First-principles data

crystal  symmetry  case  functional  remark  result
YCuCr3O8  P3m1  -  PBE+U  -  magnetic moment 0.46 μB/atom
MgSnCTe  R3m  -  PBEsol  -  density of states within about 0.2 eV of the Fermi level 0.170 states/eV per atom; mean Fermi velocity 2.879 10⁵ m/s
Fe3 Ni2  P4/mmm  (100) in-plane biaxial strain of -0.75%  PET-OMat-S (machine-learned potential)  -  energy relative to the unstrained cell 1.577 meV/atom; mean in-plane stress, positive in tension -2.989 GPa
Al1 In1 O3  R3c  -  MACE-MPA-0+D3(BJ) (machine-learned potential)  -  bulk modulus 173 GPa
Cu1 I6 K2 Pb1  Fm-3m  -  PBEsol  -  formation energy -0.92 eV/atom
CdZnSSe  P3m1  -1% biaxial strain in the (0001) plane  PBE  without LO-TO splitting  highest zone-center phonon 284 cm-1
WMo3S8  Pmm2  +1% biaxial strain in the (010) plane  GFN1-xTB (tight binding)  doubtful: it relaxed to a cell whose proportions differ from the given one's by over 8%  calculated smallest direct gap 1.137 eV
Nb1 Te4 W1  P2_1/m  -  PBE+D3(BJ)  -  mean distance from the Nb site to its 8 nearest neighbours 2.846 Å
Fe3Pt2Ni3  Pmmm  +4.5% shear strain between [100] and [010]  PBE  -  density of states within about 0.2 eV of the Fermi level 0.713 states/eV per atom; spin polarisation near the Fermi level -50.08 %; largest spin moment on one atom 2.933 μB; energy relative to the unstrained cell 10.17 meV/atom; shear stress 5.657 GPa
HfZrSiGeO8  I-4m2  +2.4% biaxial strain in the (001) plane  PBE  -  calculated smallest direct gap 4.607 eV
InAl6Sb7  R3m  -  PBE  -  electron effective mass 0.06 m_e
CaCd2  P6/mmm  -  MACE-MPA-0 (machine-learned potential)  -  formation energy -0.34 eV/atom